First-principles data

1. SeTe₃W₃ (space group R3̄, rhombohedral): DFT-HSE06 (remark: without spin-orbit coupling) theoretical band gap 0.00 eV
2. half-Heusler CoSbTi (100), ISPIN = 1: r²SCAN+rVV10 surface energy γ 2.39 J m-2
3. Cs16Ag8Bi7AuCl48 (space group I4/mmm), (103) surface: DFT-r2SCAN (remark: perhaps lowered by a distortion) surface energy γ 0.24 J m-2
4. S₂Sn (0001) (space group R3̄m, rhombohedral): r²SCAN+rVV10 surface energy γ 0.13 J m-2
5. Hf₆LaN₉ (space group P3̄1m, trigonal): DFT-PBEsol average volume per atom 14.3 Å³/atom
6. Ba₃Se₄SiTe (space group I4/mcm, tetragonal), neutral vacancy on the tellurium sublattice, μ_Te at the Te-rich limit: DFT-r2SCAN formation enthalpy 3.75 eV
7. Ca₂O₁₀PbSi₂Sn (120) (space group P2₁, monoclinic): DFT-r2SCAN (remark: may be polar) surface energy γ 1.08 J m-2
8. Ga₂GeSr₅ (112) (space group I4/mcm, tetragonal): DFT-r2SCAN (remark: on (112), C next to Sr, H to Ga and Sr) energy barrier for dissociating gaseous CH₄ on the surface (r²SCAN) 0.85 eV, activation barrier Ea for CH₄(ads) dissociation calculated with the r2SCAN functional 0.99 eV, TS energy for CH₄ bond scission calculated with the r2SCAN meta-GGA 0.85 eV, adsorption energy ΔE_ads of CH₄ dissociated into neighboring fragments, calculated with r2SCAN -0.44 eV
9. Al₃HO₅ (space group C2, monoclinic): DFT-r2SCAN ΔHf -2.92 eV/atom
10. Zr2Au3Al4 (space group Cmce), (021) surface: DFT-r2SCAN workfunction 4.53 eV
11. HgN₃Zr₄ (space group P6₃/mmc, hexagonal), ISPIN = 1: DFT-r2SCAN average volume per atom 14.7 Å³/atom
12. O₁₆Po₄SeTe₃ (space group P1, triclinic), carriers: electrons: DFT-HSE06 minimum vertical separation between the two lowest conduction bands near the CBM (HSE06, up to 5 eV) 0.43 eV
13. NiMn2TiO6 (space group R3): r²SCAN+U net spin moment 0.00 Bohr magnetons per atom
14. Na3Ru4O12 (space group R-3): DFT-r2SCAN shear modulus 40 GPa, modulus of elasticity in tension 103 GPa
15. Au2CuAl (space group Fm-3m): DFT-PBEsol net spin moment 0.00 Bohr magnetons per atom
16. GdLu₇Mo₁₁O₄₈S (space group P1, triclinic): DFT-HSE06 theoretical min. direct gap 5.35 eV
17. Cu₂Se₃Si (100) (space group Cmc2₁, orthorhombic): r²SCAN+rVV10 valence band maximum below the vacuum level 4.95 eV
18. Ta3VNi2 (space group Fmm2): DFT-r2SCAN net spin moment 0.00 Bohr magnetons per atom
19. InO₈P₂Sc (100) (space group I4̄m2, tetragonal): DFT-r2SCAN valence band maximum below the vacuum level 7.99 eV
20. Ba₄Nb₁₃O₂₂Rb (space group I4mm, tetragonal): DFT-r2SCAN Wulff-averaged surface energy 0.64 J m-2, largest {hkl} Wulff area fraction 66 %, degree of flatness of the equilibrium particle shape 3.98, nanoparticle formation energy (size 5 nm) -2.592 eV/atom
21. B₂CaO₈Si₂ (space group Pnma, orthorhombic): DFT-r2SCAN theoretical band gap 6.48 eV
22. BiO₆TeY (010) (space group P2₁2₁2₁, orthorhombic): DFT-r2SCAN valence band maximum below the vacuum level 5.85 eV
23. Y3PuGe3 (space group C2): DFT-r2SCAN theoretical band gap 0.00 eV
24. Heusler AlCo₂Nb (space group Fm3̄m, cubic), elements: metals: DFT-r2SCAN lowest energy change on exchanging the positions of two dissimilar atoms 1.97 eV
25. AlMo₂Tc₂Ti₂ (011̄5) (space group R3̄m, rhombohedral): DFT-r2SCAN surface energy γ 2.51 J m-2
26. Ag₂₄CAs₇HS₃₁ (space group Cm, monoclinic): r²SCANh density ρ 4.76 g/cm³, signed distance to the hull of all other phases (positive above) 26 meV atom⁻¹
27. FInSe (space group C2/m, monoclinic): DFT-HSE06 theoretical band gap 1.86 eV
28. CdI₂ (space group Ibam, orthorhombic): HSE06+D3 net spin moment 0.00 Bohr magnetons per atom
29. Cu₂Hf₆Li₂Os₅Sb₆ (space group C2, monoclinic): DFT-r2SCAN theoretical band gap 0.47 eV
30. beta-Ga₂O₃: DFT-r2SCAN density ρ 5.93 g/cm³, signed distance to the hull of all other phases (positive above) -335 meV atom⁻¹, cohesive energy of the solid 4.93 eV/atom; vs experimental value: density = 5.88 g/cm³ (beta), cohesive energy = 4.94 eV per atom (heats of formation)
31. AgBHg₂Se₄ (space group I4̄, tetragonal): r²SCANh average volume per atom 24.0 Å³/atom
32. CoPtN (space group P4/mmm): DFT-r2SCAN net spin moment 0.00 Bohr magnetons per atom